{"formula": "CrMnSb2O8", "sg": "Cmmm", "xc": "TM", "remark": "not the ground state", "calculated gap between filled and empty levels [eV]": 0.000}
{"formula": "Cd5Hg2Se7", "sg": "P1", "case": "neutral Hg-on-Se antisite (site 5 of 7), 28-atom cell", "xc": "SCAN0", "calculated gap between filled and empty levels [eV]": 0.954}
{"formula": "BaTi2Nb2O6", "sg": "Cmmm", "xc": "DFT (PBEsol)", "calculated gap between filled and empty levels [eV]": 0.000}
{"formula": "SnGe10Si", "sg": "P3m1", "case": "neutral Si-on-Sn antisite, 48-atom cell", "xc": "rev-vdW-DF2", "calculated gap between filled and empty levels [eV]": 0.000}
{"formula": "In3Ga5P2As6", "sg": "P1", "case": "Pb incorporated on the Ga sublattice (site 1 of 5), 1-in-10 replacement", "xc": "r2SCAN meta-GGA", "calculated gap between filled and empty levels [eV]": 0.000}
{"formula": "In7GaSe4S4", "sg": "P1", "case": "Br substituting for Se (site 1 of 4), 1 in 8", "xc": "HSE06+D3(BJ)", "calculated gap between filled and empty levels [eV]": 0.000}
{"formula": "FrTlCl3", "sg": "R-3", "case": "Cs incorporated on the Fr sublattice, 1-in-6 replacement", "xc": "PBE0-1/3", "calculated gap between filled and empty levels [eV]": 3.487}
{"formula": "ilmenite-type CuVO3", "sg": "R-3", "case": "Fe substituting for V, 1 in 8", "xc": "HSE06 hybrid DFT", "calculated gap between filled and empty levels [eV]": 0.301, "net spin moment of the cell [μB]": 3, "largest spin moment on one atom [μB]": 4.036}